PtSn4 (Ccce) by r2SCAN → ΔHf -0.22 eV atom⁻¹
BaSrScNbO6 (P4/nmm, tetragonal) by revPBE (remark: doubtful: it includes the strain energy of another functional's geometry) → ΔHf -3.05 eV atom⁻¹
HfSO5 (Pnma, orthorhombic) by r2SCAN (remark: doubtful: it includes the strain energy of another functional's geometry) → ΔHf -2.51 eV atom⁻¹
antimony sulfide (C2/m, monoclinic), two-dimensional structure, 1L nanosheet by PBE+D3(BJ) → ΔHf -0.30 eV atom⁻¹
Cd3Zn3S4Se2 (P3m1, trigonal) by SevenNet-0 (machine-learned potential) → ΔHf -0.68 eV atom⁻¹
Mg3ZnGe4Te12 (Pm, monoclinic) by PET-OMAD-S (machine-learned potential) → ΔHf -0.22 eV atom⁻¹
WSSe (Cm, monoclinic) by r2SCAN+D3(BJ) → ΔHf -0.80 eV atom⁻¹
Fe6Co2PtNi3 (Amm2) by PET-OMat-S (machine-learned potential) → ΔHf -0.05 eV atom⁻¹
YSi2TaO8 (I-4) by LDA → ΔHf -3.31 eV atom⁻¹
PdNiSi2 (Pmc21, orthorhombic) by PBE (remark: doubtful: it includes the strain energy of another functional's geometry) → ΔHf -0.47 eV atom⁻¹
Ti2TaNbV2N6 (C2, monoclinic) by rVV10 (remark: doubtful: it includes the strain energy of another functional's geometry) → ΔHf -1.26 eV atom⁻¹
WMoTe4, two-dimensional structure by WC (remark: doubtful: it includes the strain energy of another functional's geometry) → ΔHf -0.18 eV atom⁻¹
HfSSe (P21/m, monoclinic), two-dimensional structure, 1L nanosheet by rev-vdW-DF2 (remark: doubtful: it includes the strain energy of another functional's geometry) → ΔHf -1.52 eV atom⁻¹
2H-PbI2 (P-3m1) by LDA (remark: doubtful: it includes the strain energy of another functional's geometry) → ΔHf -0.96 eV atom⁻¹ [experiment: formation enthalpy = -41.85 kcal/mol, or -0.6049 eV/atom (CdI2 type, 298 K)]
Nb4Ag3Al6Si3 (Pmm2, orthorhombic) by PBEsol → ΔHf -0.26 eV atom⁻¹
Al3PAs2 (Cc, monoclinic) by PBE (remark: doubtful: it includes the strain energy of another functional's geometry) → ΔHf -0.54 eV atom⁻¹
Ga5AlP6 (Cm, monoclinic) by PBEsol → ΔHf -0.43 eV atom⁻¹
YSc2N3 (P-3m1) by AM05 (remark: doubtful: it includes the strain energy of another functional's geometry) → ΔHf -2.08 eV atom⁻¹
LiCaP (P-62m, hexagonal) by LDA (remark: doubtful: it includes the strain energy of another functional's geometry) → ΔHf -1.13 eV atom⁻¹
Cu3Sn (P63/mmc) by r2SCAN → ΔHf 0.03 eV atom⁻¹ [experiment: Cu3Sn (ε): formation enthalpy = -30 kJ/mol, or -0.0777 eV/atom]
rock-salt tantalum monocarbide (Fm-3m, cubic) by r2SCAN → ΔHf -0.73 eV atom⁻¹ [experiment: formation enthalpy = -143.1 kJ/mol (cubic, 298 K)]
Zn2SeTe (R3m, rhombohedral) by PET-MAD-S 1.6+D3(BJ) (machine-learned potential) → ΔHf -0.69 eV atom⁻¹
Ta3NbSe8 (P-6m2, hexagonal) by LDA (remark: doubtful: it includes the strain energy of another functional's geometry) → ΔHf -0.84 eV atom⁻¹
Zn3CdTeSe3 (R3m, rhombohedral) by optB88-vdW (remark: doubtful: it includes the strain energy of another functional's geometry) → ΔHf -0.63 eV atom⁻¹
TaNbB2 (Amm2, orthorhombic) by LDA (remark: doubtful: it includes the strain energy of another functional's geometry) → ΔHf -0.90 eV atom⁻¹
Pb3ZrHf2O9 (Cm) by PBE (remark: doubtful: it includes the strain energy of another functional's geometry) → ΔHf -2.53 eV atom⁻¹
SnGe (Imm2) by r2SCAN (remark: doubtful: it includes the strain energy of another functional's geometry) → ΔHf 0.08 eV atom⁻¹
Li18Si3Ge5 (P3m1, trigonal) by r2SCAN (remark: doubtful: it includes the strain energy of another functional's geometry) → ΔHf -0.33 eV atom⁻¹
GePbN2O (Cm, monoclinic) by LDA (remark: doubtful: it includes the strain energy of another functional's geometry) → ΔHf -0.17 eV atom⁻¹
Ba3CaF4Cl4 (I4mm, tetragonal) by PBE → ΔHf -3.25 eV atom⁻¹
NbWTe4, sheet by r2SCAN (remark: doubtful: it includes the strain energy of another functional's geometry) → ΔHf -0.27 eV atom⁻¹
Co2SiGe (P21, monoclinic) by LDA → ΔHf -0.53 eV atom⁻¹